{"compound": "CuTiB", "space_group": "Cmcm", "method": "r²SCAN", "a-axis length [angstrom]": 3.253, "b [angstrom]": 13.24, "lattice constant c [angstrom]": 3.007, "crystal density [g/cc]": 6.269, "mean nearest-neighbour distance [angstrom]": 2.115, "shortest interatomic contact [angstrom]": 1.752}